ωB97X-D3(BJ) gives gaseous BHBr (name: bromohydridoboron) a zero-point vibrational energy of 0.263 eV.
ωB97X-D3(BJ) predicts that gaseous SbMe3 (name: trimethylantimony) has a zero-point vibrational energy of 2.978 eV.
ωB97X-D3(BJ) gives gaseous WF5 (name: tungsten pentafluoride) a zero-point vibrational energy of 0.291 eV, a lowest harmonic frequency of 37 cm⁻¹ and a highest harmonic vibrational frequency of 760 cm⁻¹.
ωB97X-D3(BJ) gives gaseous GeHBr3 (name: tribromogermane) a zero-point vibrational energy of 0.307 eV, a lowest harmonic frequency of 92 cm⁻¹ and a highest harmonic vibrational frequency of 2242 cm⁻¹.
ωB97X-D3(BJ) gives gaseous TiF4(PMe3) (name: tetrafluoro(trimethylphosphine)titanium) a zero-point vibrational energy of 3.396 eV.
ωB97X-D3(BJ) gives gaseous Sc(SH)2⁺ (singlet, cation of: bis(sulfanyl)scandium) a zero-point vibrational energy of 0.472 eV, a lowest harmonic frequency of 106 cm⁻¹ and a highest harmonic vibrational frequency of 2697 cm⁻¹.
ωB97X-D3(BJ) gives gaseous Mo(NtBu)2H⁻ (triplet, anion of: bis(tert-butylimido)hydridomolybdenum) (remark: a ground state's spin is unsure) a zero-point vibrational energy of 7.001 eV.
ωB97X-D3(BJ) predicts that gaseous Pt(CO)3⁻ (doublet, anion of: tricarbonylplatinum) has a zero-point vibrational energy of 0.621 eV, a lowest harmonic frequency of 59 cm⁻¹ and a highest harmonic vibrational frequency of 2040 cm⁻¹.
ωB97X-D3(BJ) predicts that gaseous Re(OH)3⁻ (quartet, anion of: trihydroxorhenium) has a zero-point vibrational energy of 1.065 eV, a lowest harmonic frequency of 114 cm⁻¹ and a highest harmonic vibrational frequency of 3896 cm⁻¹.
ωB97X-D3(BJ) predicts that gaseous Ag(O2CH)⁻ (doublet, anion of: (formato)silver) has a zero-point vibrational energy of 0.590 eV, a lowest harmonic frequency of 50 cm⁻¹ and a highest harmonic vibrational frequency of 2833 cm⁻¹.
ωB97X-D3(BJ) predicts that gaseous SeF6⁻ (doublet, anion of: selenium hexafluoride) has a zero-point vibrational energy of 0.309 eV, a lowest harmonic frequency of 141 cm⁻¹ and a highest harmonic vibrational frequency of 607 cm⁻¹.
ωB97X-D3(BJ) gives gaseous PH3⁺ (doublet, cation of: phosphine) a zero-point vibrational energy of 0.652 eV.
ωB97X-D3(BJ) gives gaseous BF3(thf)⁺ (doublet, in loosely held pieces, cation of: trifluoro(tetrahydrofuran)boron) a zero-point vibrational energy of 3.478 eV.
ωB97X-D3(BJ) predicts that gaseous Zr(NH2)3(NMe2) (name: triamido(dimethylamido)zirconium) has a zero-point vibrational energy of 4.215 eV.
ωB97X-D3(BJ) predicts that gaseous VCp (name: (cyclopentadienyl)vanadium) has a zero-point vibrational energy of 2.297 eV.
ωB97X-D3(BJ) predicts that gaseous TiCl2(NH3)⁻ (doublet, anion of: amminedichlorotitanium) (remark: a ground state's spin is unsure) has a zero-point vibrational energy of 1.057 eV, a lowest harmonic frequency of 58 cm⁻¹ and a highest harmonic vibrational frequency of 3460 cm⁻¹.